Within GGA-PBEsol, Hf<sub>4</sub>PtZn (No. 123) is found to have a lowest zone-centre optic mode frequency (negative when imaginary) of 66.74 1/cm, a phonon contribution to the basal-plane electrical resistivity at 300 K of 35.54 μΩ·cm, a phonon-limited resistivity along the c axis at 300 K of 51.63 μΩ·cm, an e-ph coupling constant of 0.500 and an electronic mean free path at T = 300 K of 4.010 nm. RbCuSe (No. 194) was studied in GGA-PBEsol, where its lowest zone-centre optic mode frequency (negative when imaginary) equals 47.79 1/cm. Within rVV10, TiTe<sub>2</sub> (No. 139) is found to have a lowest zone-centre optic mode frequency (negative when imaginary) of -45.75 1/cm. YCrF6 (Fm-3m) was studied in PET-OMat-S (machine-learned potential), where its lowest zone-centre optic mode frequency (negative when imaginary) equals 30.07 1/cm. Within HSE06 hybrid DFT, In<sub>2</sub>AlPSb<sub>2</sub> (No. 8) (P = 1 GPa) is found to have a lowest zone-centre optic mode frequency (negative when imaginary) of 52.10 1/cm. Within PET-OMat-S (machine-learned potential), CaAlSi (Cmcm) is found to have a lowest zone-centre optic mode frequency (negative when imaginary) of 143.3 1/cm. BaPdSn (P63/mmc) was studied in MACE-MPA-0 (machine-learned potential), where its lowest zone-centre optic mode frequency (negative when imaginary) equals 32.27 1/cm. MnAu<sub>2</sub>Ga (No. 225) (+1.2% [110] uniaxial strain) was studied in HSE06 hybrid DFT, where its lowest zone-centre optic mode frequency (negative when imaginary) equals 69.32 1/cm. Within GGA-PBEsol, ZnTe (P42/mnm) is found to have a lowest zone-centre optic mode frequency (negative when imaginary) of 12.23 1/cm. Within GGA-PBEsol, ordered CuAlSe0.5S0.5Te (C2, #5) (ε_[010] = +1.5%, uniaxial) is found to have a lowest zone-centre optic mode frequency (negative when imaginary) of 56.23 1/cm. Measurements on unstrained ZnS (phase not stated) find an electronic permittivity of 5.1. Measurements on unstrained ZnS (zincblende, F-43m) find a refractive index of 2.3. ZnS (No. 156) ((11-20)-plane biaxial strain: +2%, cell clamped out of plane) was studied in r2SCAN meta-GGA, where its lowest zone-centre optic mode frequency (negative when imaginary) equals 27.93 1/cm, its mean electronic dielectric constant ε<sub>∞</sub> equals 5.428 and its polarization-averaged long-wavelength refractive index equals 2.330. Cr<sub>3</sub>Al (No. 225) was studied in r2SCAN meta-GGA (remark: doubtful), where its lowest zone-centre optic mode frequency (negative when imaginary) equals 216.9 1/cm. Within r2SCAN meta-GGA, Co<sub>4</sub>ZrTaSi<sub>4</sub> (No. 65) ((001)-plane biaxial strain: +1.6%, cell clamped out of plane) is found to have a lowest zone-centre optic mode frequency (negative when imaginary) of 96.86 1/cm. Within r2SCAN+D3(BJ), Ga2TeS (P63mc) (+2.4% biaxial strain in the (0001) plane, other dimensions held) is found to have a lowest zone-centre optic mode frequency (negative when imaginary) of 16.07 1/cm. InGaBi2S2 (Cm) (+2.25% shear strain between [001] and [010]) was studied in r2SCAN+D3(BJ), where its lowest zone-centre optic mode frequency (negative when imaginary) equals 44.51 1/cm. NbRu<sub>7</sub> (No. 42) was studied in GFN1-xTB (tight binding), where its lowest zone-centre optic mode frequency (negative when imaginary) equals 94.39 1/cm.